First-principles data

LDA+SOC gives the (11-20) facet of VGe2Sb [R3m, rhombohedral] (5.5 Å film) (remark: doubtful: it includes the strain energy of another functional's geometry) a surface energy of 0.77 J/m².
DFT-LDA predicts that Ge9Si [Cm] has a unit cell dimension a of 6.850 Å, a b of 3.977 Å, a cell length c of 16.31 Å, a ρ of 5.142 g/cc, a ⟨dNN⟩ of 2.419 Å and an average bond length from Si to its 4 closest atoms of 2.406 Å.
GGA-PBE predicts that the (0001) surface of Li2AgP [P63/mmc] (11.5 Å film) has a ⟨dNN⟩ of 2.522 Å, a z_max − z_min of the slab's atomic positions of 10.01 Å and a minimum atomic pair distance r_min of 2.493 Å.
GGA-PBEsol gives Zn2SeTe [P3m1] a unit cell dimension a of 4.132 Å, a cell length c of 6.794 Å, a ρ of 5.577 g/cc, a ⟨dNN⟩ of 2.489 Å and a minimum atomic pair distance r_min of 2.438 Å.
PET-MAD-S 1.6 (machine-learned potential) predicts that Y3Ag3Pb2Si [P-62m, hexagonal] has an enthalpy of formation of -0.53 eV/atom.
r2SCAN meta-GGA gives a B-on-O substitution in hausmannite (Mn3O4) (1 in 16) (remark: not the ground state; doubtful: it includes the strain energy of another functional's geometry) a substitution energy E_sub of 5.76 eV.
GGA-PBEsol gives a Zr-on-Ta substitution in Ta2O5 [Cmmm, orthorhombic] (25% Zr) a maximum spin magnetic moment on a single atom of 0.175 Bohr magnetons.
r2SCAN meta-GGA predicts that an I-on-Te substitution (site 1 of 4) in ordered Sb2Se0.5S0.5Te2 [P1, triclinic] (1 in 12) has a unit cell dimension a of 4.273 Å, a b of 7.432 Å, a cell length c of 10.94 Å, an average of the 3 shortest interatomic distances from the doping site of 3.324 Å and a per-atom volume change ΔV/V0 of 2.700 %.